HSE06 predicts that Ag₂AsCs₄P in Amm2 has a volume of 36.7 Å³ per atom.
HSE06 gives the (110) surface of Ta3Ni2 in I4/mmm (4.5 Å film) a calculated band gap of 0.00 eV.
HSE06 predicts that Sr substituting for Ca in CaAg2Sn in Pmmn (1 in 8) (remark: doubtful: it relaxed to a cell whose proportions differ from the given one's by over 8%) has a substitution energy of 0.05 eV.
r2SCAN+SOC gives a neutral Au vacancy (5-fold site) in Ba2Au3InGa4 in P-4m2 (30-atom cell) a density of states within about 0.4 eV of the Fermi level of 0.473 states/eV per atom.
PBEsol predicts that Nb substituting for Mo (next to 2 Mo and 6 Ta) in Ta5Mo3 in Pmm2 (1 in 12) has a density of states within about 0.4 eV of the Fermi level of 0.921 states/eV per atom.
HSE06 gives the GePtRu₃Si₃(110) surface in P4mm (10.6 Å slab) a calculated band gap of 0.00 eV.
HSE06 predicts that the HfIr₂Sc₂(11-20) surface in P-3m1 (4.5 Å slab) has a calculated band gap of 0.00 eV.
PBEsol predicts that the neutral Sn self-interstitial (Snᵢ) in Au₄Cu₃NiSn₄ in Pmmm (24-atom host supercell) has a density of states within about 0.4 eV of the Fermi level of 0.374 states/eV per atom.
r2SCAN predicts that BiIn₃Sn in C2/m (remark: doubtful: it includes the strain energy of another functional's geometry) has a formation energy of 0.08 eV per atom.
BEEF-vdW gives a neutral Mo-on-Ti antisite (Mo_Ti) in C₄MoTiZr₂ in R3m (32-atom host supercell) a density of states within about 0.4 eV of the Fermi level of 0.272 states/eV per atom.
OFR2 predicts that a neutral Al-on-Ni antisite (Al_Ni) in Al₄Cu₂Ni in I4/mmm (28-atom host supercell) has a density of states within about 0.4 eV of the Fermi level of 0.261 states/eV per atom.
HSE06 gives In substituting for Ga (site 2 of 2) in Ga2Al3BAs6 in Pm (1 in 4) a calculated widest gap near the Fermi level of 1.172 eV and a calculated gap between filled and empty levels of 1.172 eV.
PBEsol gives TiPt2CuAl2 in P2/m (remark: without LO-TO splitting) a highest zone-center phonon of 442 cm⁻¹.
optPBE-vdW gives P incorporated on the B sublattice (P_B) (10-fold site) in B₃Mn₅ in Fmmm (site fraction 1/12) a density of states within about 0.4 eV of the Fermi level of 0.867 states/eV per atom, a spin polarisation near the Fermi level of 23.27 %, a net spin moment of the cell of 25.95 μB and a largest spin moment on one atom of 1.404 μB.
rVV10 gives Pb incorporated on the In sublattice (Pb_In) in AgInLaMg in F-43m (site fraction 1/8) a density of states within about 0.4 eV of the Fermi level of 0.440 states/eV per atom.
HISS+SOC gives a (10-10) thin film of Ge₂LaMgPd₂ (thickness ≈ 8 Å, indices referred to the ordered cell, Pt substituted for the outermost Pd) a density of states within about 0.2 eV of the Fermi level of 0.328 states/eV per atom.